Crystal, Space group, Case, Functional, Remark, Result
MgNi2IrO6, R3, "Pt on the Ni site (PtNi) (site 1 of 2), 1 in every 8 substituted", GAM, "doubtful: the moment doesn't fit the electron count, so bands are partly filled on this k-mesh", net spin moment of the cell 11.7 μB; largest spin moment on one atom 1.165 μB
K3WO3F3, R3, "Ba on the K site (BaK) (site 2 of 3), 1 in every 12 substituted", r2SCAN+D3(BJ)-ATM, -, net spin moment of the cell 1 μB; largest spin moment on one atom 0.139 μB
manganese(II) hexafluorotitanate (MnTiF6), R-3, "neutral Ti vacancy (VTi), 32 atoms per supercell", DFT (r2SCAN), -, net spin moment of the cell 16 μB; largest spin moment on one atom 4.067 μB
SrBi2ZrO6, R3, "Ge on the Bi site (GeBi) (site 2 of 2), 1 in every 8 substituted", r2SCAN+D3(BJ)-ATM, -, net spin moment of the cell 1 μB; largest spin moment on one atom 0.142 μB
Y4Zr3O12, P-1, "vanadium on the Zr site (site 2 of 2), 1 in every 6 substituted", DFT (r2SCAN), -, net spin moment of the cell 1 μB; largest spin moment on one atom 0.833 μB
Ga7AlP2As6, R3m, "Ge on the Ga site (GeGa) (site 6 of 7), 1 in every 21 substituted", hybrid DFT (HSE06), doubtful, net spin moment of the cell 0.000 μB; largest spin moment on one atom 0.000 μB
Ga2Al3PAs4, Imm2, "neutral Al-on-As antisite defect (AlAs) (site 2 of 4), 30 atoms per supercell", DFT (r2SCAN), "doubtful: the moment doesn't fit the electron count, so bands are partly filled on this k-mesh", net spin moment of the cell 0.931 μB; largest spin moment on one atom 0.136 μB
PtPdF5, C2/c, "Ni on the Pt site (NiPt), 1 in every 4 substituted", hybrid DFT (HSE06), -, net spin moment of the cell 2 μB; largest spin moment on one atom 1.767 μB
Ba4NiO6, R-3c, "neutral O vacancy (VO), 44 atoms per supercell", r2SCAN+rVV10, -, net spin moment of the cell 2 μB; largest spin moment on one atom 0.786 μB
monoclinic hafnium dioxide, P2_1/c, "Cd on the Hf site (CdHf), x_Cd = 25%", mBJ, -, net spin moment of the cell 2 μB; largest spin moment on one atom 0.698 μB
YGaAl6N8, P-42m, "neutral N vacancy (VN) (next to 3 Al and 1 Ga), 32 atoms per supercell", DFT (PBEsol), "doubtful: the moment doesn't fit the electron count, so bands are partly filled on this k-mesh", net spin moment of the cell 0.728 μB; largest spin moment on one atom 0.044 μB
HfZr2SSe5, P3m1, "As on the Se site (AsSe) (site 3 of 5), 1 in every 20 substituted", r2SCAN+D3(BJ), doubtful, net spin moment of the cell 0.335 μB; largest spin moment on one atom 0.057 μB
calcium fluoride (CaF2), Fm-3m, "Cu on the Ca site (CuCa), 1 in every 16 substituted", DFT (r2SCAN), -, net spin moment of the cell 1 μB; largest spin moment on one atom 0.784 μB
HfBr2I2, P2/c, "neutral Br vacancy (VBr), 30 atoms per supercell", rVV10, doubtful: it relaxed to a cell whose proportions differ from the given one's by over 8%, net spin moment of the cell 1 μB; largest spin moment on one atom 0.252 μB
Mg3S2Se, Cc, "neutral Mg vacancy (VMg) (site 3 of 3), 48 atoms per supercell", DFT (r2SCAN), -, net spin moment of the cell 2 μB; largest spin moment on one atom 0.489 μB
Mg2ZnWO6, R3, "Ag on the Mg site (AgMg) (site 2 of 2), 1 in every 8 substituted", r2SCAN+D3(BJ)-ATM, -, net spin moment of the cell 1 μB; largest spin moment on one atom 0.441 μB
MgSc2GeO6, R3, "Sb on the Ge site (SbGe), x_Sb = 14.3%", GAM, -, net spin moment of the cell 0.999 μB; largest spin moment on one atom 0.253 μB
magnesium telluride (MgTe), R3m, "In on the Mg site (InMg) (site 1 of 3), 1 in every 21 substituted", PBEsol+D3, "doubtful: the moment doesn't fit the electron count, so bands are partly filled on this k-mesh", net spin moment of the cell 0.750 μB; largest spin moment on one atom 0.202 μB
4Hb-tantalum(IV) sulfide, -, "Ni on the Ta site (NiTa) (site 1 of 2), x_Ni = 8.33%", r2SCAN+rVV10, doubtful, net spin moment of the cell 5.407 μB
Ca2Al2Se5, P-3m1, "Ge substituting for Al, 1 in 8", r2SCAN+D3(BJ), "doubtful: the moment doesn't fit the electron count, so bands are partly filled on this k-mesh", net spin moment of the cell 0.556 μB; largest spin moment on one atom 0.113 μB
Ba3SrTa2O9, P-3m1, "Y on the Ta site (YTa), 1 in every 4 substituted", r2SCAN+rVV10, -, net spin moment of the cell 2 μB; largest spin moment on one atom 0.638 μB
cuprite (dicopper oxide), -, "Sb on the Cu site (SbCu), 1 in every 16 substituted", DFT (PBEsol), doubtful, net spin moment of the cell 0.284 μB; largest spin moment on one atom 0.030 μB
rubidium carbodiimide (Rb2CN2), C2/m, "neutral Rb self-interstitial (Rb_i), 35 atoms per supercell", DFT (r2SCAN), -, net spin moment of the cell 1 μB; largest spin moment on one atom 0.045 μB
Na2TlInS4, P2/m, "Cd substituting for Tl, 1 in 4", WC, -, net spin moment of the cell 0.996 μB; largest spin moment on one atom 0.095 μB